Simulation summary

diamond-cubic Ge (Fd-3m), N on Ge's site next to a vacancy of Ge, at the measured lattice, charge -3 by DFT (r2SCAN) (remark: such values missed their lab check; one k-point can split like atoms by about 0.3 eV) → initial-state contribution to the Ge 2p XPS binding-energy shift from the pristine crystal, averaged over 3 atoms 2.6 Å from the defect centre 0.04 eV, initial-state Ge 2p core-level binding energy shift relative to the pristine crystal for an atom 2.8 Å from the defect center -1.05 eV, initial-state contribution to the Ge 2p XPS binding-energy shift from the pristine crystal, averaged over 2 atoms 2.9 Å from the defect centre -1.14 eV, initial-state contribution to the Ge 2p XPS binding-energy shift from the pristine crystal, averaged over 2 atoms 3.9 Å from the defect centre -0.40 eV, initial-state contribution to the Ge 2p XPS binding-energy shift from the pristine crystal, averaged over 4 atoms 4.1 Å from the defect centre -0.72 eV, initial-state contribution to the Ge 2p XPS binding-energy shift from the pristine crystal, averaged over 2 atoms 4.2 Å from the defect centre -0.76 eV